Computed values

[PBEsol] Ru substituting for Al at the Σ3 (111)[1-10] symmetric tilt grain boundary in CsCl-type NiAl, one solute atom per 0.57 nm² (remark: not checked against measurements): segregation energy at the most stable site, relative to a substitutional site in bulk NiAl (negative = favorable segregation) = -0.54 eV
[HSE06] paratellurite (TeO2), Sn_Te defect (remark: the host's gap may be too narrow): charge-state transition level (0/2-) referenced to the VBM = 2.35 eV, charge-state transition level (0/2-) under the CBM = 1.86 eV
[RPBE//r²SCAN+rVV10] initially bare rutile SnO2(110), after replacing 1.6 O per nm² by 2 Cl each, 1.29 nm² cell (remark: sensitive to the slab's thickness): ΔV_vac relative to the unmodified surface, referenced to the bulk-like potential in the slab interior = 0.33 eV
[HSE06 on r²SCAN+rVV10 geometries] antipolar orthorhombic (Pbca) Hf0.5Zr0.5O2 with Ti on 6.25% of the cation sites, clamped to the polar phase's (111) plane at -3% biaxial strain, in its own lowest orientation, one quasi-random Hf15Zr15Ti2O64 cell (remark: not checked against measurements): highest occupied state relative to that of the polar Pca2_1 film (anion alignment) = -0.11 eV, conduction band minimum relative to that of the polar Pca21 film (aligned at the anions) = -0.08 eV